First-principles data

V$_3$W$_6$Mo$_2$ in C2/m, No. 12 was studied in r²SCAN, where its density of states within about 0.4 eV of the Fermi energy equals 0.489 states/eV per atom.
Ti$_4$S$_2$Se$_5$Te in P3m1, No. 156 was studied in MS1, where its density of states within about 0.4 eV of the Fermi energy equals 0.318 states/eV per atom.
WCu$_3$ in Immm, No. 71 was studied in HSE, where its density of states within about 0.4 eV of the Fermi energy equals 0.429 states/eV per atom.
nickel monosulfide in Cmc2$_1$, No. 36 was studied in GGA-PBEsol, where its density of states within about 0.4 eV of the Fermi energy equals 0.988 states/eV per atom.
Within MGGAC, Rb$_2$MoWCl$_{12}$ in R$\bar{3}$m, No. 166 (remark: doubtful: the average over energy may be far from the value at the Fermi level itself, and can even change the other way) is found to have a density of states within about 0.4 eV of the Fermi energy of 0.401 states/eV per atom.
Within PBEsol+SOC, SnW3Se5Te3 in P3m1 is found to have a density of states within about 0.4 eV of the Fermi energy of 0.481 states/eV per atom.
FeCoPd4Ni5 in Cm (+3% biaxial strain in the (001) plane, other dimensions held) was studied in HSE, where its density of states within about 0.4 eV of the Fermi energy equals 0.324 states/eV per atom, its spin polarisation near the Fermi level equals -32.63 % and its maximum local spin moment equals 3.593 Bohr magnetons.
Cr$_3$FeCo$_4$ in I4/mmm, No. 139 was studied in LDA (VWN) (remark: doubtful), where its density of states within about 0.4 eV of the Fermi energy equals 1.223 states/eV per atom, its spin polarisation near the Fermi level equals -0.52 % and its maximum local spin moment equals 1.357 Bohr magnetons.